We ran HSE06 on r2SCAN geometries on an H atom (neighbours Ga at 1.79 Å (which has 4 O), Zn at 1.88 Å (3 O); nearest O at 2.63 and 2.64 Å) at an O vacancy holding one H (charge +1; as H on metal; the missing O was bonded to 1 In, 2 Ga and 1 Zn; nearest metals Ga at 1.9 Å, Zn at 2.1 Å, In at 2.3 Å, Ga at 2.5 Å and Ga at 2.9 Å) in non-crystalline InGaZnO4 (remark: such values missed their lab check, which had only other elements; a learned potential made the glass) and found that its NQCC C_Q for ²H is 0.040 MHz and its electric field gradient asymmetry parameter is 0.41.

When an H atom (of a hydroxyl; nearest O at 0.986 and 1.89 Å; its O has In at 2.17 Å (which has 5 O), In at 2.29 Å (6 O), In at 2.37 Å (6 O)) at interstitial H (charge +1; as a hydroxyl; nearest metals In at 2.5 Å, Ga at 2.7 Å, In at 2.7 Å, In at 2.8 Å and In at 3.1 Å) in amorphous indium gallium zinc oxide with an atomic ratio of In:Ga:Zn = 2:1:1 is calculated with LAK on r2SCAN geometries (remark: such values missed their lab check, which had only other elements; a learned potential made the glass), the NQCC C_Q for ²H is 0.231 MHz and the electric field gradient asymmetry parameter is 0.06.

We ran LAK on r2SCAN geometries on an H atom (neighbours Ga at 1.62 Å (which has 4 O), Ga at 1.70 Å (4 O); nearest O at 2.36 and 2.55 Å) at an O vacancy holding one H (charge -1; as H on metal; the missing O was bonded to 3 Ga; nearest metals Ga at 1.6 Å, Ga at 1.9 Å, Ga at 2.4 Å, Ga at 3.2 Å and Ga at 3.5 Å) in amorphous Ga2O3 (remark: such values missed their lab check, which had only other elements; a learned potential made the glass; metals trap two of the electrons, and in HSE06 such forms are almost never as stable as charge +1) and found that its NQCC C_Q for ²H is 0.094 MHz and its electric field gradient asymmetry parameter is 0.31.

We ran DFT (r2SCAN) on an H atom (of a hydroxyl; nearest O at 0.970 and 2.28 Å; its O has Ga at 2.08 Å (which has 5 O), Ga at 2.10 Å (5 O), Ga at 2.14 Å (5 O)) at interstitial H (charge +1; as a hydroxyl; nearest metals Ga at 2.5 Å, Ga at 2.5 Å, Zn at 2.5 Å, Zn at 2.5 Å and Ga at 2.6 Å) in Ga-Zn-O in the amorphous phase (Ga:Zn at. ratio 5:1) (remark: such values missed their lab check, which had only other elements; a learned potential made the glass; includes a lasting rearrangement of the glass) and found that its NQCC C_Q for ²H is 0.283 MHz and its electric field gradient asymmetry parameter is 0.04.